With vdW-DF-C09, we obtain for a two-dimensional crystal of AgNCO in P21/m, no. 11 (3 layers) a harmonic mean of the directional hole effective masses of 1.587 m_0.